Computed values

At the PET-OMat-S (machine-learned potential) level, the (010) facet of Cl2FeP2Ti2 [Cm] (8.2 Å thick layer) shows a surface energy γ of 0.45 J m-2.

At the SevenNet-l3i5+D3(BJ) (machine-learned potential) level, the (110) facet of cubic Cl2Sr (12.2 Å thick layer) shows a surface energy γ of 0.39 J m-2.